Computed values

AlAu2Pd2 (space group I4/mmm, No. 139) was studied in DFT-HSE06, where its density of electronic states g(E) within roughly 0.2 eV on either side of the Fermi level equals 0.235 states/eV per atom.